Computed values

Task: estimate the WC result for orthorhombic CdAlCrS$_{4}$ (Imma, No. 74) (remark: doubtful: it includes the strain energy of another functional's geometry).
Answer: ΔH$_{mix}$ relative to CdCr$_{2}$S$_{4}$ (Fd$\bar{3}$m) and CdAl$_{2}$S$_{4}$ (Fd$\bar{3}$m) -2.273 meV atom⁻¹

Q: What does r2SCAN+D3(BJ) give for a two-dimensional (2D) nanosheet of monoclinic BiSbSeTe$_{2}$ (P2/m, No. 10) (1 monolayer)?
A: The cleavage energy is 0.31 J/m².

Task: estimate the DFT (PBEsol) result for Sb substituting for Si (site 4 of 4) in ZrTiSi4 (Amm2) (1 in 20).
Answer: substitutional energy 1.23 eV

Task: estimate the DFT (PBEsol) result for the (11-20) surface of MnCu (R-3m) (9.0 Å film) (remark: not the ground state; doubtful: it includes the strain energy of another functional's geometry).
Answer: surface energy γ 2.13 J/m²

Q: What does DFT (PBEsol) give for zinc-blende InBi (remark: doubtful)?
A: The DOS within ~0.2 eV of E$_{F}$ is 0.101 states/eV per atom.

Q: What does DFT (PBEsol) give for the (100) surface plane of tetragonal LaNiBN (P4/nmm, No. 129) (7.5 Å thick)?
A: The WF is 2.68 eV.

Task: estimate the DFT (PBEsol) result for the (110) surface plane of cubic LuH$_{2}$ (8.8 Å thick).
Answer: surface energy γ 1.42 J/m²

Q: What does AM05 give for the (0001) surface plane of corundum-type V$_{2}$O$_{3}$ (R$\bar{3}$c, No. 167) (9.6 Å thick) (remark: doubtful: it includes the strain energy of another functional's geometry)?
A: The surface energy γ is 1.71 J/m².

Q: What does PBE+D3(BJ) give for a neutral indium-site vacancy (VIn) (next to 1 Ga and 3 S) in rhombohedral In$_{3}$GaSe$_{2}$S$_{2}$ (R3m, No. 160) (calculated in a cell of 32 atoms) (remark: doubtful)?
A: The total spin moment m$_{s}$ of the cell is 0.419 μB and the highest spin moment of any atom is 0.039 μB.

Q: What does DFT-LDA give for the (010) surface of Pb4SnS5 (Immm) (5.8 Å film)?
A: The surface energy γ is 0.24 J/m².

Q: What does DFT (PBE) give for cubic Ge$_{7}$C (P$\bar{4}$3m, No. 215)?
A: The volumetric mass density is 5.253 g cm⁻³, the nearest-neighbor distance averaged over all atoms is 2.256 Å, the lattice parameter a is 5.479 Å, the mean bond length at the C site for 4-fold coordination is 2.131 Å and the mean bond length at the Ge site for 4-fold coordination is 2.416 Å.

Task: estimate the r2SCAN meta-GGA result for nitrogen replacing oxygen (NO) (next to 2 Mg) in monoclinic Mg$_{2}$CdZnS$_{2}$O$_{2}$ (Pm, No. 6) (doped with 12.5% nitrogen).
Answer: total spin moment m$_{s}$ of the cell 0.999 μB

Task: estimate the LAK result for neutral interstitial titanium ($\mathrm{Ti_{i}}$) in hexagonal ZrTiInC (P$\bar{6}$m2, No. 187) (vs. pure elements, 32 atoms/cell) (remark: doubtful: it includes the strain energy of another functional's geometry).
Answer: defect formation energy 5.53 eV

Q: What does DFT (PBEsol) give for monoclinic Ge$_{4}$CoSi$_{11}$ (Cm, No. 8) (middle impurity pair) (remark: doubtful: the reference from which the result counts may be unsound)?
A: The defect pairing energy (negative when pairing is favourable) is -0.591 eV.

Q: What does PBE+D3(BJ) give for tin replacing aluminum (SnAl) in wurtzite AlN (P6$_{3}$mc, No. 186) (site fraction 1/24) (remark: doubtful: it includes the strain energy of another functional's geometry)?
A: The substitutional energy is 5.36 eV.

Task: estimate the PET-MAD-S 1.6+D3(BJ) (machine-learned potential) result for monoclinic Ga$_{6}$Te$_{4}$SeS (Cm, No. 8).
Answer: modulus of rigidity (Hill average) 13.31 GPa, E$_{VRH}$ 32.83 GPa, maximum phonon frequency at Γ (simulation cell) 331.0 cm⁻¹, ΔH$_{mix}$ relative to Ga$_{3}$Te$_{2}$Se (C2/m) and Ga$_{3}$Te$_{2}$S (C2/m) 0.473 meV atom⁻¹ and Hill-averaged Poisson ratio 0.234